According to SOGGA, a neutral tin vacancy defect (10-fold site) in Sr$_{3}$In$_{8}$Sn$_{3}$ [C2/m] (28-site supercell) has a N(E) within ~0.4 eV of E$_{F}$ of 0.416 states/eV per atom.

According to N12, a substitutional silver impurity at the rhodium site in RhSn$_{2}$ [I4/mcm] (substitution level 1/8) has a N(E) within ~0.4 eV of E$_{F}$ of 0.398 states/eV per atom.

At the PBEsol level, the neutral hydrogen interstitial in Ni$_{8}$Si [I4/mmm] (27-site supercell) shows a N(E) within ~0.4 eV of E$_{F}$ of 1.295 states/eV per atom, a spin polarization P close to the Fermi level of -24.29 %, a total spin moment m$_{s}$ of the cell of 5.764 Bohr magnetons and a maximum local spin moment of 0.299 Bohr magnetons.

At the r2SCAN level, Ti$_{3}$Hf [Cmcm] shows a N(E) within ~0.4 eV of E$_{F}$ of 1.089 states/eV per atom.

According to PBEsol, a substitutional sulfur impurity at the arsenic site in In$_{3}$AlN$_{3}$As [P3m1] (substitution level 1/4) has a N(E) within ~0.4 eV of E$_{F}$ of 0.056 states/eV per atom.

According to SCAN+rVV10, a neutral barium vacancy defect in BaRhAl$_{6}$ [P4/mmm] (32-site supercell) has a N(E) within ~0.4 eV of E$_{F}$ of 0.402 states/eV per atom.

According to HSE06, Nb substituting for Mo (12-fold site) in Mo3B2 [P4/mbm] (1 in 18) has a N(E) within ~0.4 eV of E$_{F}$ of 0.404 states/eV per atom.

According to PBEsol, a neutral barium vacancy defect in BaPd$_{4}$SnP$_{2}$ [P4/mmm] (32-site supercell) has a N(E) within ~0.4 eV of E$_{F}$ of 0.570 states/eV per atom.

According to r2SCAN, a substitutional silver impurity at the iridium site in Mg$_{3}$Ir$_{3}$ZnGa$_{2}$ [P-62m] (substitution level 1/9) has a N(E) within ~0.4 eV of E$_{F}$ of 0.286 states/eV per atom.

According to optPBE-vdW, Y$_{3}$Zn [P4/mmm] has a N(E) within ~0.4 eV of E$_{F}$ of 1.316 states/eV per atom.

At the r2SCAN level, Sc12GaAl3 [P4/mmm] shows a N(E) within ~0.4 eV of E$_{F}$ of 1.294 states/eV per atom.

According to OFR2, BaZn$_{3}$Ga [I4mm] has a N(E) within ~0.4 eV of E$_{F}$ of 0.549 states/eV per atom.

At the r²SCAN+rVV10 level, a substitutional iron impurity at the platinum site (next to 12 Cu) in Pt$_{3}$AgCu$_{8}$ [Pmmm] (substitution level 1/12) shows a N(E) within ~0.4 eV of E$_{F}$ of 0.407 states/eV per atom, a spin polarization P close to the Fermi level of -14.69 %, a total spin moment m$_{s}$ of the cell of 3.693 Bohr magnetons and a maximum local spin moment of 3.245 Bohr magnetons.

At the LDA level, a substitutional palladium impurity at the germanium site in CuAl2-type FeGe$_{2}$ (substitution level 1/16) shows a N(E) within ~0.4 eV of E$_{F}$ of 0.630 states/eV per atom, a spin polarization P close to the Fermi level of -24.98 %, a total spin moment m$_{s}$ of the cell of 9.383 Bohr magnetons and a maximum local spin moment of 1.292 Bohr magnetons.

According to PBEsol, a substitutional gallium impurity at the boron site in Pt$_{3}$B$_{2}$ [R-3c] (substitution level 1/16) has a N(E) within ~0.4 eV of E$_{F}$ of 0.156 states/eV per atom.

At the PBEsol level, a neutral silicon vacancy defect (site 3 of 4) in Si$_{4}$C [C2/m] (30-site supercell) shows a N(E) within ~0.4 eV of E$_{F}$ of 0.212 states/eV per atom.

At the PBEsol level, a substitutional cadmium impurity at the gallium site in Sc$_{4}$Ru$_{2}$GaSn [R-3m] (substitution level 1/4) shows a N(E) within ~0.4 eV of E$_{F}$ of 0.519 states/eV per atom.

According to r2SCAN, a substitutional zinc impurity at the indium site (next to 3 In and 6 La) in La$_{3}$Co$_{2}$In$_{4}$ [P3] (substitution level 1/12) (remark: doubtful: a reported test of magnetic order or of stability may not show what is said of it) has a N(E) within ~0.4 eV of E$_{F}$ of 0.778 states/eV per atom.

According to rev-vdW-DF2, SrAgSi [P6$_{3}$/mmc] has a N(E) within ~0.4 eV of E$_{F}$ of 0.703 states/eV per atom.

At the LDA level, NbMo$_{3}$Se$_{6}$Te$_{2}$ [P1] shows a N(E) within ~0.4 eV of E$_{F}$ of 0.335 states/eV per atom.

At the HISS level, ZrNi$_{8}$Zn$_{3}$ [P3m1] shows a N(E) within ~0.4 eV of E$_{F}$ of 0.495 states/eV per atom.

According to PBEsol, Hf$_{2}$Mo$_{3}$Ge$_{4}$ [P2$_{1}$/c] has a N(E) within ~0.4 eV of E$_{F}$ of 0.620 states/eV per atom.

According to HSE06, a substitutional sodium impurity at the strontium site in SrIrRh$_{2}$Ga$_{4}$ [R-3m] (substitution level 1/4) has a N(E) within ~0.4 eV of E$_{F}$ of 0.259 states/eV per atom.

At the rev-vdW-DF2 level, Ge$_{2}$TeSe$_{2}$S$_{4}$ [C2/m] shows a N(E) within ~0.4 eV of E$_{F}$ of 0.171 states/eV per atom and a mixing enthalpy with respect to C2/m Ge$_{2}$TeSe$_{6}$ and C2/m Ge$_{2}$TeS$_{6}$ of 17.83 meV/atom.